RPBE on rescaled r2SCAN geometries gives a free-standing 1.05 nm thick (110) film of RuAl (Pm-3m) (5 atomic layers, with 7.9 H atoms/nm² adsorbed in an ordered layer on the top face, 300 K, current along [1-10]) (remark: not checked against measurements; functionals differ widely on its moments) a width-normalised Sharvin conductance GSh/W of 9.74 G₀/nm, a ballistic conductance per unit area of 0.707 ×10¹⁵ S/m², a ballistic conductance per area normalized to the bulk value of 0.532, a ratio of electrical conductivity to that of the bulk for a common constant relaxation time of 0.442 and a ballistic conductance normalised by that of the bare film for the same transport direction of 0.779.
RPBE on rescaled r2SCAN geometries predicts that a free-standing 1.11 nm thick (111) film of Ir (Fm-3m) (5 atomic layers, with 7.8 O atoms/nm² adsorbed in an ordered layer on the top face, 300 K, current along [10-1]) (remark: not checked against measurements) has a ballistic conductance per width G/W at -0.2 eV relative to the Fermi level of 20.5 G₀/nm, a ballistic conductance per width G/W at -0.1 eV relative to the Fermi level of 20.8 G₀/nm, a ballistic conductance per width G/W at +0.1 eV relative to the Fermi level of 19.5 G₀/nm and a ballistic conductance per width G/W at +0.2 eV relative to the Fermi level of 17.8 G₀/nm.
PBEsol + non-self-consistent spin-orbit coupling on rescaled r2SCAN geometries gives a freestanding 0.4-nm-thick (010)-oriented thin film of Ru2Si (#62) (2 ML, T = 300 K, I ∥ [100]) (remark: not checked against measurements; very sensitive to the Fermi level) a width-normalised Sharvin conductance GSh/W of 2.74 G₀/nm, a ballistic conductance per unit area of 0.532 ×10¹⁵ S/m², a ballistic conductance per area normalized to the bulk value of 1.08 and a ratio of electrical conductivity to that of the bulk for a common constant relaxation time of 1.04.
r2SCAN meta-GGA predicts that a freestanding 0.31-nm-thick (111)-oriented thin film of nickel disilicide (NiSi2) (#225) (3 atomic planes, Si termination top and bottom, bulk-truncated d12(Si–Ni) = 0.78 Å, 300 K, I ∥ [10-1]) (remark: not checked against measurements) has a ballistic conductance per width G/W at -0.2 eV relative to the Fermi level of 2.81 G₀/nm, a ballistic conductance per width G/W at -0.1 eV relative to the Fermi level of 3.62 G₀/nm, a ballistic conductance per width G/W at +0.1 eV relative to the Fermi level of 4.55 G₀/nm and a ballistic conductance per width G/W at +0.2 eV relative to the Fermi level of 4.45 G₀/nm.
PBEsol + non-self-consistent spin-orbit coupling gives a freestanding 2.94-nm-thick (111)-oriented thin film of platinum (Pt) (#225) (13 ML, T = 300 K, I ∥ [10-1]) (remark: not checked against measurements) a ballistic conductance per width G/W at -0.2 eV relative to the Fermi level of 62.0 G₀/nm, a ballistic conductance per width G/W at -0.1 eV relative to the Fermi level of 64.3 G₀/nm, a ballistic conductance per width G/W at +0.1 eV relative to the Fermi level of 51.5 G₀/nm and a ballistic conductance per width G/W at +0.2 eV relative to the Fermi level of 46.8 G₀/nm.
PBEsol + non-self-consistent spin-orbit coupling on rescaled r2SCAN geometries predicts that a freestanding 2.32-nm-thick (110)-oriented thin film of rhodium aluminide (RhAl) (#221) (11 ML, T = 300 K, I ∥ [1-10]) (remark: not checked against measurements) has a width-normalised Sharvin conductance GSh/W of 10.4 G₀/nm, a ballistic conductance per unit area of 0.348 ×10¹⁵ S/m², a ballistic conductance per area normalized to the bulk value of 0.824 and a ratio of electrical conductivity to that of the bulk for a common constant relaxation time of 0.709.
PBEsol on rescaled r2SCAN geometries gives a freestanding 0.66-nm-thick (100)-oriented thin film of cobalt monosilicide (CoSi) (#198) (12 at. layers, each face Co/Si-term. and cut 0.87 Å above next Co/Si layer, ordered H(ads) on top face, 5.2 at./nm², T = 300 K, I ∥ lower-conductance in-plane <100>) (remark: not checked against measurements) a ballistic conductance per width G/W at -0.2 eV relative to the Fermi level of 1.87 G₀/nm, a ballistic conductance per width G/W at -0.1 eV relative to the Fermi level of 2.97 G₀/nm, a ballistic conductance per width G/W at +0.1 eV relative to the Fermi level of 3.27 G₀/nm and a ballistic conductance per width G/W at +0.2 eV relative to the Fermi level of 2.09 G₀/nm.
r2SCAN meta-GGA predicts that a freestanding 0.72-nm-thick (100)-oriented thin film of nickel monoaluminide (NiAl) (#221) (5-atomic-layer slab, Al termination on both surfaces, ordered N overlayer adsorbed on the upper one at a coverage of 6.1 atoms/nm², 300 K, current ∥ [010]) (remark: not checked against measurements) has a ballistic conductance per width G/W at -0.2 eV relative to the Fermi level of 7.69 G₀/nm, a ballistic conductance per width G/W at -0.1 eV relative to the Fermi level of 7.11 G₀/nm, a ballistic conductance per width G/W at +0.1 eV relative to the Fermi level of 7.38 G₀/nm and a ballistic conductance per width G/W at +0.2 eV relative to the Fermi level of 7.37 G₀/nm.
PBEsol + non-self-consistent spin-orbit coupling on rescaled r2SCAN geometries gives a free-standing 0.75 nm thick (111) film of Mo3Al (Pm-3n) (11 atomic layers, both faces Al-terminated, 300 K, current along [10-1]) (remark: not checked against measurements) a width-normalised Sharvin conductance GSh/W of 2.24 G₀/nm, a ballistic conductance per unit area of 0.233 ×10¹⁵ S/m², a ballistic conductance per area normalized to the bulk value of 0.483 and a ratio of electrical conductivity to that of the bulk for a common constant relaxation time of 0.109.
PBEsol + non-self-consistent spin-orbit coupling on rescaled r2SCAN geometries predicts that a freestanding 1.11-nm-thick (0001)-oriented thin film of molybdenum phosphide (MoP) (#187) (7-atomic-layer slab, Mo termination on both surfaces, ordered F overlayer adsorbed on the upper one at a coverage of 5.5 atoms/nm², 300 K, current ∥ [1-100]) (remark: not checked against measurements; functionals differ widely on its moments) has a ballistic conductance per width G/W at -0.2 eV relative to the Fermi level of 9.85 G₀/nm, a ballistic conductance per width G/W at -0.1 eV relative to the Fermi level of 9.79 G₀/nm, a ballistic conductance per width G/W at +0.1 eV relative to the Fermi level of 8.10 G₀/nm and a ballistic conductance per width G/W at +0.2 eV relative to the Fermi level of 7.75 G₀/nm.
r2SCAN meta-GGA gives a freestanding 1.77-nm-thick (10-10)-oriented thin film of tungsten carbide (WC) (#187) (C-terminated upper face, dissimilar lower face, 14 atomic layers, I ∥ [1-210] at 300 K) (remark: not checked against measurements; magnetic here, unlike the bulk, perhaps spuriously; functionals differ widely on its moments; another spin state competes) a ballistic conductance per width G/W at -0.2 eV relative to the Fermi level of 15.4 G₀/nm, a ballistic conductance per width G/W at -0.1 eV relative to the Fermi level of 13.7 G₀/nm, a ballistic conductance per width G/W at +0.1 eV relative to the Fermi level of 10.9 G₀/nm and a ballistic conductance per width G/W at +0.2 eV relative to the Fermi level of 9.89 G₀/nm.
RPBE on rescaled r2SCAN geometries predicts that a freestanding 2.37-nm-thick (100)-oriented thin film of molybdenum (Mo) (#229) (15 ML, T = 300 K, I ∥ [011]) (remark: not checked against measurements) has a ballistic conductance per width G/W at -0.2 eV relative to the Fermi level of 24.6 G₀/nm, a ballistic conductance per width G/W at -0.1 eV relative to the Fermi level of 23.4 G₀/nm, a ballistic conductance per width G/W at +0.1 eV relative to the Fermi level of 25.5 G₀/nm and a ballistic conductance per width G/W at +0.2 eV relative to the Fermi level of 28.2 G₀/nm.